## GaAl2P2As [No. 8]
DFT-r2SCAN results
orientationally averaged effective hole mass (harmonic average): 0.338 m_e

## zinc metasilicate [No. 72], +1.5% uniaxial strain along [100], other dimensions held
DFT-PBEsol results
orientationally averaged effective hole mass (harmonic average): 1.566 m_e
strain energy: 1.318 meV per atom
applied uniaxial stress (σ > 0 for tension): 2.020 GPa

## PZT 50/50 [No. 8]
LDA+U results
orientationally averaged effective hole mass (harmonic average): 0.527 m_e

## Ga2TeSe [No. 127]
DFT-PBE results
orientationally averaged effective hole mass (harmonic average): 0.384 m_e
energy relative to the ordered Fmmm structure: -7.223 meV per atom

## theta-alumina, +1.6% biaxial strain in the (001) plane
PW91 results
orientationally averaged effective hole mass (harmonic average): 4.129 m_e

## Ba2GaVO6 [No. 25]
WC results
orientationally averaged effective hole mass (harmonic average): 1.405 m_e

## GeSi2N4 [No. 11]
DFT (LDA) results
orientationally averaged effective hole mass (harmonic average): 1.126 m_e

## Pb7S6Se [C2/m]
DFT-PBE results
remark: doubtful
orientationally averaged effective hole mass (harmonic average): 0.146 m_e

## GaScAl2O6 [No. 146], -2.25% biaxial strain in the (0001) plane, other dimensions held
DFT (LDA) results
orientationally averaged effective hole mass (harmonic average): 1.554 m_e

## Mg3CdO4 [Pm-3m]
BLYP results
remark: doubtful
orientationally averaged effective hole mass (harmonic average): 0.697 m_e

## Ga5AlAs6 [No. 156], -2.4% biaxial strain in the (0001) plane
PW91 results
orientationally averaged effective hole mass (harmonic average): 0.126 m_e

## cubic pyrochlore yttrium pyrogermanate, +2.4% uniaxial strain along [111], other dimensions held
LAK results
orientationally averaged effective hole mass (harmonic average): 1.669 m_e